First-principles data

r2SCAN+rVV10 gives a single Co adatom on Ru(0001) covered by one pseudomorphic Rh layer (remark: this method missed its lab check on metal adatoms; the added element's arrangement is assumed) an atomic adsorption energy with respect to the isolated atom (negative means binding) of -3.735 eV.
PBEsol predicts that a single Cl adatom on Mo(110) (remark: not checked against measurements) has an atomic adsorption energy with respect to the isolated atom (negative means binding) of -4.629 eV.
PBEsol gives a single Mo adatom on the Cu_0.75Pb_0.25 top layer of Cu(100) (remark: the same calculation in r2SCAN+rVV10 missed its lab check on metal adatoms; the adatom is metastable, as it's lower once it enters or rearranges the surface; functionals disagree on its spin; the added element's arrangement is assumed) an atomic adsorption energy with respect to the isolated atom (negative means binding) of -2.932 eV.
r2SCAN+rVV10 gives a single Cu atom adsorbed on a pseudomorphic Mo bilayer on W(110) (remark: this method missed its lab check on metal adatoms; the added element's arrangement is assumed) an atomic adsorption energy with respect to the isolated atom (negative means binding) of -3.686 eV.